monoclinic Ge2NiPt (P21/m, no. 11) by HISS+SOC → DOS within ~0.2 eV of E_F 0.187 states/eV per atom
rhombohedral Mg3Ni4V (R-3m, no. 166), -2.4% strain along the [11-20] axis, no transverse cell relaxation by BEEF-vdW → DOS within ~0.2 eV of E_F 0.802 states/eV per atom
hexagonal Pt2Si3 (P63/mmc, no. 194), +1% equibiaxial strain in (10-10) by MS1 → DOS within ~0.2 eV of E_F 0.278 states/eV per atom, strain energy 2.606 meV per atom, mean in-plane stress (negative in compression) 2.651 GPa
Rh4Ni2In2BC (I4/mmm) by r2SCAN meta-GGA → DOS within ~0.2 eV of E_F 0.446 states/eV per atom
rhombohedral CW2Zn (R-3m, no. 166) by DFT (PBEsol) → DOS within ~0.2 eV of E_F 0.507 states/eV per atom, average Fermi velocity 4.019 10⁵ m/s
cubic CaO3V by optB88-vdW → DOS within ~0.2 eV of E_F 0.325 states/eV per atom, DOS spin polarization near E_F 13.01 %, highest spin moment of any atom 0.308 Bohr magnetons
cubic AmO2 (Fm-3m, no. 225), +0.75% equibiaxial strain in (001) by DFT (PBEsol) (remark: doubtful) → DOS within ~0.2 eV of E_F 0.974 states/eV per atom, average Fermi velocity 1.884 10⁵ m/s, DOS spin polarization near E_F 100 %
tetragonal CV2 (I4/mcm, no. 140) by r2SCAN meta-GGA → DOS within ~0.2 eV of E_F 0.442 states/eV per atom
cubic HfSi (Fm-3m, no. 225) by r2SCAN meta-GGA → DOS within ~0.2 eV of E_F 0.243 states/eV per atom, average Fermi velocity 4.751 10⁵ m/s, G_H 51.98 GPa, modulus of elasticity (Hill average) 136.9 GPa, energy relative to the Pnma phase 255.4 meV per atom, Poisson's ratio ν_H in the Hill approximation 0.317
Sr2Pt4AgSb3 (P-4m2), -1.5% uniaxial strain along [001] by rVV10 (remark: doubtful) → DOS within ~0.2 eV of E_F 0.380 states/eV per atom
TaIrNi2 (P4/mmm), on the lattice of TaCoNi2 by r2SCAN+rVV10 → DOS within ~0.2 eV of E_F 0.218 states/eV per atom, average Fermi velocity 3.536 10⁵ m/s, highest spin moment of any atom 0.000 Bohr magnetons
ScTiHfN (P-3m1) by r2SCAN meta-GGA → DOS within ~0.2 eV of E_F 0.724 states/eV per atom, G_H 58.81 GPa, modulus of elasticity (Hill average) 152.8 GPa, elastic constant C11 239.8 GPa, elastic constant C12 106.6 GPa, elastic constant C13 53.36 GPa